- BiNbTe4 (Imma): SevenNet-l3i5+D3(BJ) (machine-learned potential) volume 31.5 Å³ per atom